Simulation summary

Task: estimate the ωB97X-D3(BJ) result for the transition state of the gas-phase ligand exchange Ni(CH2CHCH2)Cp + SiH2Cl2 → NiCpCl + SiH2ClCH2CHCH2 (singlet path) (remark: spin-contaminated).
Answer: length of the developing silicon–carbon bond 2.13 Å and forming-bond Si-C Mayer BO 0.57

Q: What does PBE0-D3(BJ) give for gaseous SiMe(NMe2)3?
A: The Si-L bond length (L bound through C) is 1.869 Å, the Si-L bond length (L bound through N) is 1.723 Å, the intrinsic atomic orbital charge on the central Si is 1.43 e and the central-atom Si charge from Bader charge analysis is 3.09 e.

Task: estimate the ωB97X-D3(BJ) result for gaseous SiMe3Br (name: bromotrimethylsilane).
Answer: Si–C distance (center to ligand) 1.861 Å, distance between the silicon and bromine atoms 2.242 Å, Br–Si–C interatomic angle 107 deg and C–Si–C interatomic angle 112 deg

Task: estimate the ωB97X-D3(BJ) result for the product complex of the gas-phase ligand exchange Rh(CH2CHCH2)3 + SiH3N(CH3)2 → Rh(CH2CHCH2)2(N(CH3)2) + SiH3CH2CHCH2 (multiplicity = 1).
Answer: d(Si–C) for the bond formed by the reaction 1.90 Å and Si-C Mayer bond order (bond formed by the reaction) 0.97

Task: estimate the ωB97X-D3(BJ) result for gaseous SiPh(OMe)2⁺ (singlet, cation of: dimethoxo(phenyl)silicon).
Answer: Si–C distance (center to ligand) 1.789 Å, Si–O distance (center to ligand) 1.569 Å, C–Si–O interatomic angle 118 deg and O–Si–O interatomic angle 123 deg

Task: estimate the PBE0-D3(BJ) result for gaseous Si(CH2tBu)F3.
Answer: Si-L bond length (L bound through C) 1.838 Å, Si-L bond length (L bound through F) 1.581 Å, intrinsic atomic orbital charge on the central Si 1.92 e and central-atom Si charge from Bader charge analysis 3.20 e

Task: estimate the ωB97X-D3(BJ) result for gaseous SiMe(SiH3)⁺ (doublet, cation of: methyl(silyl)silicon).
Answer: Si–C distance (center to ligand) 1.833 Å, Si–Si interatomic distance 2.387 Å and C-Si-Si angle (at the central atom) 120 degrees

Task: estimate the B3LYP-D4/C-PCM result for the first transition state in the aqueous cleavage of the Si-C bond of Si(OH)F2-CH2SiH3 (a cluster model of SiC or SiCO) by HF (3 further explicit waters, etchant at 1 mol/L, associative path; at this point: Si-F forms and 2 H transfers).
Answer: r(Si–C_leaving) 1.846 Å, unsigned wavenumber of the imaginary mode 244 cm-1, r(Si–F, forming) 2.196 Å and forming bond–leaving group bond angle 84 deg

Q: What does PBE0-D3(BJ) give for gaseous Si(iBu)F3?
A: The Si-L bond length (L bound through C) is 1.836 Å, the Si-L bond length (L bound through F) is 1.581 Å, the intrinsic atomic orbital charge on the central Si is 1.92 e and the central-atom Si charge from Bader charge analysis is 3.20 e.

Task: estimate the ωB97X-D3(BJ) result for the gas-phase protolysis Si(CH3)3(N(CH3)2) + HCl → SiCl(CH3)2(N(CH3)2) + CH4.
Answer: first reactant's reacting Si–C bond length 1.87 Å, BO_Mayer(Si–C) of the reacting bond in reactant 1 1.13, net charge on the Si atom in reactant 1 by Hirshfeld partitioning 0.41 e, R_H–Cl (reacting bond in reactant 2) 1.28 Å and Mayer bond order of the reacting H-Cl bond in the second reactant 0.99

Task: estimate the ωB97X-D3(BJ) result for the transition structure for formation of TaH(CH3)2Cl2 and CH3SiH2SiH3 via gas-phase ligand exchange of Ta(CH3)3Cl2 with Si2H6 (reaction path with 2S+1 = 1).
Answer: length of the developing silicon–carbon bond 2.22 Å and forming-bond Si-C Mayer BO 0.55

Task: estimate the ωB97X-D3(BJ) result for gaseous SiEt(NMe2)2⁻ (singlet, anion of: bis(dimethylamido)(ethyl)silicon).
Answer: Si–C distance (center to ligand) 1.956 Å, length of the shortest bond between central Si and ligand N 1.803 Å, longest center-to-ligand Si–N distance 1.857 Å, smallest C–Si–N valence angle 97 deg, maximum C-Si-N angle 100 deg and N–Si–N interatomic angle 98 deg

Task: estimate the B3LYP-D4/C-PCM result for the intermediate in the aqueous cleavage of the Si-C bond of SiF3-CH(SiH3)2 (a cluster model of SiC or SiCO) by F⁻ (3 further explicit waters, etchant at 1 mol/L, associative path; at this point: adduct).
Answer: r(Si–C_leaving) 1.922 Å, Si–O distance to the incoming group 2.016 Å and bond angle between the newly attached and departing groups 179 deg

Q: What does ωB97X-D3(BJ) give for gaseous Si(CH2SiMe3)F3⁻ (doublet, anion of: trifluoro(trimethylsilylmethyl)silane) (remark: the ion is at best metastable)?
A: The Si–C distance (center to ligand) is 1.901 Å, the length of the shortest bond between central Si and ligand F is 1.651 Å, the longest center-to-ligand Si–F distance is 1.711 Å, the smallest C-Si-F angle (at the central atom) is 95 degrees, the largest C-Si-F angle (at the central atom) is 107 degrees and the smallest F-Si-F angle (at the central atom) is 93 degrees.

Task: estimate the B3LYP-D4/C-PCM result for the second transition state in the aqueous cleavage of the Si-C bond of SiF3-CH3 (a cluster model of a low-k organosilicate) by HF2⁻ (4 further explicit waters, etchant at 1 mol/L, associative path; at this point: Si-F forms and H transfer).
Answer: r(Si–C_leaving) 1.878 Å, unsigned wavenumber of the imaginary mode 205 cm-1, r(Si–F, forming) 2.253 Å and forming bond–leaving group bond angle 178 deg

Q: What does ωB97X-D3(BJ) give for the transition state of the gas-phase reaction Al(CH3CH(CH3)O)(CH3)2 + SiH(OSiH3)3 → AlH(CH3CH(CH3)O)(CH3) + Si(CH3)(OSiH3)3 (singlet path; second reactant: a molecular model of a hydride; surface modeled: silica)?
A: The length of the developing silicon–carbon bond is 2.03 Å and the forming-bond Si-C Mayer BO is 0.76.